formula & case & functional & remark & work function of the uncoated surface [eV] \\
\hline
clean Al(111) single-crystal surface & ordered monolayer of the phosphonic acid C10H6F17O3P (R-PO(OH)2 → RPO3H* + ½ H2, R = 1H,1H,2H,2H-perfluorodecyl), molecular coverage 2.42 nm⁻², 1 per periodic cell & rev-vdW-DF2 & not checked against measurements & 4.26 \\
clean Rh(111) single-crystal surface & ordered monolayer of the thiol C11H24OS (R-SH → RS* + ½ H2, R = 11-hydroxyundecyl), molecular coverage 5.36 nm⁻², 1 per periodic cell & optB88-vdW on rev-vdW-DF2 geometries & not checked against measurements; noisy by about 0.05 eV & 5.47 \\
clean Ir(111) single-crystal surface & ordered monolayer of the phosphonic acid C12H27O3P (R-PO(OH)2 → RPO3* + H2, R = dodecyl), molecular coverage 4.49 nm⁻², 2 per periodic cell & r2SCAN+rVV10 on rev-vdW-DF2 geometries & not checked against measurements & 5.64 \\
clean Pt(111) single-crystal surface & ordered monolayer of the carboxylic acid C11H5F17O2 (R-COOH → RCOO* + ½ H2, R = 1H,1H,2H,2H-perfluorodecyl), molecular coverage 3.75 nm⁻², 1 per periodic cell & optB88-vdW on rev-vdW-DF2 geometries & not checked against measurements; noisy by about 0.05 eV & 6.00 \\